DFT results

rev-vdW-DF2 gives Na2Ga2Se3Te in P3m1 a calculated band gap of 0.00 eV.